When the (211) surface of GdFeB4 [Pbam] is calculated with r²SCAN (remark: on (211), N next to Gd, H to B and Gd), the barrier to splitting adsorbed NH3 in r2SCAN is 0.79 eV, the energy of NH3's fragments side by side in r2SCAN is -1.16 eV and the transition-state energy for splitting NH3 in r2SCAN is -0.218 eV.
When the Zr$_2$TiN$_3$(10-12) surface [P-3m1] is calculated with r²SCAN (remark: on (10−12), N next to Zr, H to N and Zr), the barrier to splitting adsorbed NH3 in r2SCAN is 0.77 eV and the transition-state energy for splitting NH3 in r2SCAN is -0.051 eV.
When the Hf$_2$MoTl(001) surface [P4/mmm] is calculated with r²SCAN (remark: on the Hf side of (001), next to Hf), the barrier to splitting adsorbed NH3 in r2SCAN is 0.75 eV and the transition-state energy for splitting NH3 in r2SCAN is -0.265 eV.
We ran r²SCAN on the Ta$_4$Ni$_2$C(111) surface [Fd-3m] (remark: on the TaNi side of (111), N next to Ta, H to Ni and Ta) and found that its barrier to splitting adsorbed NH3 in r2SCAN is 0.82 eV, its energy of NH3's fragments side by side in r2SCAN is -2.46 eV and its transition-state energy for splitting NH3 in r2SCAN is -0.765 eV.
When the (100) surface of Th4GeAs3 [Pm-3m] is calculated with r²SCAN (remark: on the Th2GeAs side of (100), N next to Th, H to Ge and Th), the barrier to splitting adsorbed NH3 in r2SCAN is 1.01 eV, the barrier to splitting gaseous NH3 in r2SCAN is 0.10 eV, the energy of NH3's fragments side by side in r2SCAN is -0.55 eV and the transition-state energy for splitting NH3 in r2SCAN is 0.102 eV.
When the Ti$_2$ZnN(150) surface [Cmcm] is calculated with r²SCAN (remark: on (150), next to Ti), the barrier to splitting adsorbed NH3 in r2SCAN is 0.96 eV, the transition-state energy for splitting NH3 in r2SCAN is -0.212 eV and the energy of NH3's fragments side by side in r2SCAN is -1.51 eV.
We ran r²SCAN on the (001) surface of La4Ni3Au [Pmm2] (remark: on the first side of (001), N next to La, H to La and Ni) and found that its barrier to splitting adsorbed NH3 in r2SCAN is 0.60 eV, its energy of NH3's fragments side by side in r2SCAN is -1.85 eV and its transition-state energy for splitting NH3 in r2SCAN is -0.041 eV.
When the Hg$_4$In$_5$Se(10-2) surface [R-3m] is calculated with r²SCAN (remark: on (10−2), nearest to Hg and In), the barrier to splitting adsorbed NH3 in r2SCAN is 2.12 eV, the barrier to splitting gaseous NH3 in r2SCAN is 1.61 eV and the transition-state energy for splitting NH3 in r2SCAN is 1.609 eV.